Computed values

compound, case, functional, remark, C_Q(²H) [MHz], EFG asymmetry parameter η
non-crystalline InGaZnO₄, "H atom (neighbours Ga at 1.60 Å (which has 3 O), Zn at 2.01 Å (4 O); nearest O at 2.53 and 2.63 Å) at interstitial H (charge -1; as H on metal; nearest metals Ga at 1.6 Å, Zn at 2.0 Å, Ga at 2.8 Å, In at 3.0 Å and Ga at 3.3 Å)", r²SCAN, "such values missed their lab check, which had only other elements; a learned potential made the glass; usually not the lowest form at this charge; includes a lasting rearrangement of the glass", 0.070, 0.14